{"compound": "Cd2Hg2S3Te", "space_group": "Pmmm, #47", "method": "DFT (PBEsol)", "density of states within about 0.2 eV of the Fermi level [states/eV per atom]": 0.259}
{"compound": "Ru2Co5Ni", "space_group": "I4/mmm", "method": "DFT (PBEsol)", "density [g/cm³]": 10.51, "mean distance to the nearest neighbour [Å]": 2.492, "lattice constant a [Å]": 4.997, "lattice constant c [Å]": 7.031, "mean distance from the Ru site to its 12 nearest neighbours [Å]": 2.494}
{"compound": "NaMg4PAs2", "space_group": "P4/mmm", "method": "MACE-MPA-0 (machine-learned potential)", "lowest optical phonon at the zone centre (negative if imaginary) [cm⁻¹]": -36.78}
{"compound": "La3MgRu", "space_group": "Pm-3m, #221", "system": "ε_biax = +1% in the (001) plane", "method": "PET-MAD-S 1.6 (machine-learned potential)", "energy relative to the unstrained cell [meV/atom]": 0.883, "mean in-plane stress, positive in tension [GPa]": 0.423}